First-principles data

Crystal & Case & Functional & Remark & Internuclear distance r between the attacked silicon and the leaving carbon [angstrom] & Distance between the attacked Si and the N of the molecule [angstrom] & d(N_molecule–H_transferred) [angstrom] & r(leaving C···transferred H) [angstrom] \\
\hline
a-SiCN:H (39 at.% H, Si$_{36}$N$_{22}$C$_{28}$H$_{54}$) & reaction Si-C + NH3 → Si-NH2 + H-C of one molecule with one Si-C bond, at one 1.89 Å bond picked for a low product, with the attacked Si bonded to 1 H, 1 N and 2 C, and the leaving C to 1 H and 3 Si at angles of 90°, 110° and 146° to the bond, at the transition state & r2SCAN+rVV10 & the glass is a bond-switching model & 2.60 & 1.92 & 1.03 & 2.15 \\